According to GGA-PBEsol, the neutral Ba vacancy (V$_{\mathrm{Ba}}$) in double perovskite Ba$_2$ZnReO$_6$ (40-atom cell, from the pure elements) (remark: doubtful) has a defect formation enthalpy ΔH$_f$ of 4.52 eV.
At the r2SCAN-L level, a neutral interstitial H atom (H$_{\mathrm{i}}$) in ScRu$_6$P$_4$ (P$\bar{6}$m2, hexagonal) (33-atom cell) shows a D(E) averaged from about 0.4 eV below to about 0.4 eV above E$_F$ of 0.433 states/eV per atom.
According to DFT-LDA, the Sr$_3$Si$_2$As$_4$ (001) surface (C2/c, monoclinic) (6.2 Å film) has a VBM depth below vacuum of 4.24 eV.
At the GGA-PBEsol level, Bi substituting for Sc (Bi$_{\mathrm{Sc}}$) in B1 ScSe (1 in 16) shows a D(E) averaged from about 0.4 eV below to about 0.4 eV above E$_F$ of 0.678 states/eV per atom.
According to optB86b-vdW, the TiPdZnAl (110) surface (F$\bar{4}$3m, cubic) (6.5 Å film) has a work function φ of 4.55 eV.
At the r²SCAN level, Co substituting for Ni in Hf3PdNi2Al3 (P-62m) (16.7% Co) shows a D(E) averaged from about 0.4 eV below to about 0.4 eV above E$_F$ of 0.397 states/eV per atom.
At the DFT-LDA level, the HgGaSbTe (11$\bar{2}$0) surface (R3m, rhombohedral) (8.9 Å film) shows a conduction band minimum below the vacuum level of 4.36 eV.
According to MACE-MPA-0+D3(BJ) (machine-learned potential), a neutral Lu vacancy in NaLuRuH6 (F-43m) (36-atom cell, from the pure elements) has a defect formation enthalpy ΔH$_f$ of 6.88 eV.
According to optPBE-vdW, the SrNi$_2$F$_6$ (11$\bar{2}$0) surface (P$\bar{3}$1m, trigonal) (10.4 Å film) has a VBM depth below vacuum of 6.38 eV.
At the r²SCAN level, Bi substituting for Ti (Bi$_{\mathrm{Ti}}$) (6-fold site) in Ti$_3$AlN$_2$ MAX phase (1 in 24) shows a substitutional energy of 10.43 eV.
At the PET-OMat-S (machine-learned potential) level, SnGe2C2Si7 (Cm) shows a bulk modulus B$_0$ of 91 GPa.
According to MS0, Sc$_{12}$Te$_{11}$BrS$_{12}$ (Imm2, orthorhombic) has a D(E) averaged from about 0.4 eV below to about 0.4 eV above E$_F$ of 0.261 states/eV per atom.
According to r²SCAN, Nb$_5$WMo$_4$ (P4/mmm, tetragonal) has a formation energy per atom of -0.11 eV per atom.
At the HSE level, the Y$_3$Ni$_2$Si$_2$ (100) surface (Immm, orthorhombic) (4.0 Å film) shows a computed band-gap energy of 0.00 eV.
At the HSE level, the CuTeSe (110) surface (P2$_1$3, cubic) (8.9 Å film) (remark: doubtful: it includes the strain energy of another functional's geometry) shows a surface energy of 0.20 J m-2.
At the HSE level, the (100) surface of Hf2WSi2 (P4/mbm) (13.2 Å film) shows a D(E) averaged from about 0.2 eV below to about 0.2 eV above E$_F$ of 0.510 states/eV per atom.
According to OFR2, the V$_7$Cr (100) surface (I4/mmm, tetragonal) (10.4 Å film) has a D(E) averaged from about 0.2 eV below to about 0.2 eV above E$_F$ of 1.559 states/eV per atom.
At the HISS level, a slab model of the (11$\bar{2}$0) surface of BaMoF$_6$ (about 11 Å thick (on the ordered crystal's own axes), with Cl for the outermost F) shows a maximum atom-resolved spin moment of 1.310 μ_B.
According to r²SCAN, In substituting for Ag (In$_{\mathrm{Ag}}$) in PtAgCu$_8$Al$_2$ (P1, triclinic) (1 in 4) has a D(E) averaged from about 0.4 eV below to about 0.4 eV above E$_F$ of 0.284 states/eV per atom.
At the r²SCAN level, a 2D sheet of LuScS$_2$Br$_2$ (Pmm2, orthorhombic) (1 layer) shows a hole effective mass (harmonic mean over directions) of 0.472 m0.
At the PET-OMat-S (machine-learned potential) level, AlSnS$_2$ (I4/mcm, tetragonal) shows a formation energy per atom of -0.73 eV per atom.
At the r²SCAN level, Zr substituting for Gd (Zr$_{\mathrm{Gd}}$) in GdH$_2$O$_2$Cl (P2$_1$/m, monoclinic) (1 in 4) shows a total magnetization of the cell of 22 μ_B and a maximum atom-resolved spin moment of 6.770 μ_B.
At the r2SCAN+D3(BJ)-ATM level, Sn substituting for vanadium (Sn$_{\mathrm{V}}$) (site 1 of 2) in MgV$_2$ZrO$_6$ (R3, rhombohedral) (1 in 8) shows a total magnetization of the cell of 15 μ_B and a maximum atom-resolved spin moment of 1.910 μ_B.
According to GGA-PBEsol, the (110) surface of V8Co (I4/mmm) (6.2 Å film) has a surface energy of 3.07 J m-2.
According to r²SCAN, Cd substituting for Ga (Cd$_{\mathrm{Ga}}$) (4-fold site) in Ca$_2$Ga$_2$O$_5$ (Ima2, orthorhombic) (25% Cd) has an a-axis length of 15.09 angstrom, a b lattice parameter of 5.609 angstrom, a lattice parameter c of 5.330 angstrom, an average distance from the dopant site to its 4 nearest neighbors of 2.151 angstrom and a volumetric strain based on volume per atom of 3.759 %.
At the HSE level, the (10-10) surface of Y6GaAs2 (P-62m) (13.6 Å film) shows a D(E) averaged from about 0.2 eV below to about 0.2 eV above E$_F$ of 0.659 states/eV per atom.
According to AM05, CuFeCoSnGe (Pmma) has a magnetic moment of 0.25 μB per atom.
At the r²SCAN level, MgHf$_3$Pt$_2$ (Pmc2$_1$, orthorhombic) shows an average volume per atom of 19.8 Å³ per atom.
According to v2-sregTM, a (11-20) film of SrAl2H2 (about 14 Å thick) has a work function φ of 3.86 eV.
According to r2SCAN+SOC, a neutral Y interstitial (Y$_{\mathrm{i}}$) in Y$_2$ScGaN$_4$ (C2/m, monoclinic) (32-atom cell, from the pure elements) has a defect formation enthalpy ΔH$_f$ of 3.73 eV.
At the HSE level, a neutral Ga vacancy (4-fold site) in Sr2Au3Ga6 (P31m) (33-atom cell, from the pure elements) (remark: doubtful: it includes the strain energy of another functional's geometry) shows a defect formation enthalpy ΔH$_f$ of 1.24 eV.
According to r²SCAN, Na$_2$AuCoO$_4$ (Amm2, orthorhombic) (remark: not the ground state) has a maximum atom-resolved spin moment of 1.623 μ_B.